[DFT-PBEsol] clean Si(001)-(2×1) surface, band of the symmetric Si-Cl stretch of Cl bonded to Si (mixed with the Si-Si stretch of SiH bonded to two Cl and Si; one mode per cell) at the reacting site after the step SiH2Cl2(g) → SiHCl2* + H* (at the two atoms of one dimer (bare Si and bare Si)), lateral cell size 2.4 nm² (remark: not checked against measurements; the product may have lower forms; rough, from few k-points): in-plane IR intensity per cell (x + y) = 0.3 km/mol
[r2SCAN+rVV10] (101) surface of α-cristobalite SiO2 with 4.9 Q³ silanols/nm², band of the antisymmetric N-H stretch of NH2 bonded to Hf and N (one mode per cell) at the reacting site after the step O-HfCl3* + N2H4 → O-HfCl2(NHNH2)* + HCl (earlier: HfCl4 binds at O-H and loses Cl as HCl), lateral cell size 1.6 nm² (remark: not checked against measurements; the product may have lower forms): per-cell infrared absorption intensity for light polarized normal to the surface = 5.0 km/mol